DFT results

| Crystal | Space group | System | Theory | Remark | Result |
|---|---|---|---|---|---|
| Co4NiCu | P3m1 | - | GGA-PBEsol | without LO-TO splitting | highest phonon wavenumber at q = 0 (without LO–TO splitting) 301 1/cm |
| Ir2PdGa3 | P4/mmm | (101) facet, 8.4 Å thick layer | r²SCAN | - | mean nearest-neighbour (NN) spacing 2.528 Å; slab thickness between the outermost nuclei 7.221 Å; smallest interatomic separation 2.465 Å |
| KAg3ZrSe4 | P-43m | - | GGA-PBEsol | - | polycrystalline Poisson's ratio ν (Hill average) 0.455 |
| BaZn2AlGe | I4mm | (100) facet, 13.3 Å thick layer | r²SCAN+SOC | - | D(E) averaged from about 0.2 eV below to about 0.2 eV above EF 0.362 states/eV per atom |
| Hf2WTiO8 | Imm2 | (100) surface, 10.0 Å film | HSE | - | valence band maximum below the vacuum level 5.1 eV |
| CsGaSe2 | C2/c | (001) surface, 11.3 Å film | r²SCAN+SOC | doubtful: it includes the strain energy of another functional's geometry | γ_surf 0.3 J m-2 |
| V2CrGaO6 | R3 | point defect Mn_{V} (site 1 of 2), on 1 of 8 sublattice sites | r²SCAN | - | lattice parameter a 5.004 Å; c-axis lattice parameter 13.67 Å; mean dopant-site bond length (CN = 6) 2.089 Å; ΔV_atom/V_atom 0.072 % |
| CaTi2O4 | Cmcm | point defect Se_{O} (next to 2 Ca and 3 Ti), on 1 of 24 sublattice sites | MACE-MPA-0 (machine-learned potential) | - | substitutional energy 6.0 eV |